When a V_O–H complex near the Si(001)/HfO2 interface (depth 6.5 Å into a-HfO2 above interface 1, the upper Si(001) face) is calculated with DFT-HSE06 (remark: one site in one model; shallow levels aren't counted), the charge state stable for all Fermi levels in the Si band gap is 1 e.

When the O interstitial near the interfaces of a HfO2/SiO2/Si(110) gate stack (1.6 Å into the amorphous HfO2 from interface 3, the second interface of SiO2 with HfO2, bonded to 2 Hf + 1 O at charge 0, bonded to 3 Hf at charge -2) is calculated with HISS (remark: one site in one model; shallow levels aren't counted; the defect moves or rebonds away from this site), the charge state stable for all Fermi levels in the Si band gap is -2 e.